Simulation summary

KNa2SbSe4 [I-42m] was studied in r2SCAN+rVV10, where its hole eff. mass (ab plane) equals 2.1 m₀ and its mh* along c equals 1.4 m₀. CaSO4 [P6422] was studied in r2SCAN, where its hole eff. mass (ab plane) equals 5.4 m₀ and its mh* along c equals 3.8 m₀. Within r2SCAN+rVV10, Cs2Ge2Se5 [C2/c] is found to have a hole effective mass mh* at 7° from [100] of 2.8 m₀, a hole effective mass along [010] of 3.5 m₀ and a hole effective mass at 7° from the c* axis of 12 m₀. Within r2SCAN, KMoO6I [P21/c] is found to have a hole effective mass at 18° from the c axis of 4.3 m₀, a hole effective mass along [010] of 9.8 m₀ and a mh* (18° from a*) of 10 m₀. Within r2SCAN+rVV10, Bi2Na8Te [Immm] is found to have a hole mass along the a-axis of 0.22 m₀, a hole effective mass along [010] of 1.4 m₀ and a mh* along c of 7.0 m₀. AcNiLiF6 [P312] was studied in r2SCAN+U, where its hole eff. mass (ab plane) equals 31 m₀ and its mh* along c equals 12 m₀. Within r2SCAN, In3PO4 [P63] is found to have a hole eff. mass (ab plane) of 5.8 m₀ and a mh* along c of 0.20 m₀. C6H14Bi2I8N2O4S2 [P21] was studied in r2SCAN+rVV10, where its hole effective mass along [010] equals 1.8 m₀, its mh* (11° from a*) equals 2.9 m₀ and its hole effective mass at 11° from the c axis equals 11 m₀. Within r2SCAN+rVV10, CsRbTl2Br4 [P2/m] is found to have a hole mass 4° off [101] of 1.8 m₀, a hole effective mass along [010] of 2.0 m₀ and a hole mass 3° off [10−1] of 2.2 m₀. HgAg2Cl4 [I-42m] was studied in r2SCAN+rVV10, where its hole eff. mass (ab plane) equals 2.4 m₀ and its mh* along c equals 1.9 m₀. Within r2SCAN+rVV10, AgSbH2F8 [P-1] is found to have a hole mass 19° off [011] of 37 m₀. Within r2SCAN+rVV10, MnCdMgTe3 [P3m1] is found to have a hole eff. mass (ab plane) of 0.61 m₀ and a mh* along c of 4.6 m₀.